formula & space group & system & method & volume per atom [Å³ per atom] \\
\hline
NaYPd10 & P6/mmm & +1.6% uniaxial strain along [0001] & DFT-PBEsol & 17.3 \\
trigonal SrAl$_{2}$Si$_{2}$ & P$\bar{3}$m1 & +1.5% isotropic strain within the (0001) plane & DFT-PBE & 23.3 \\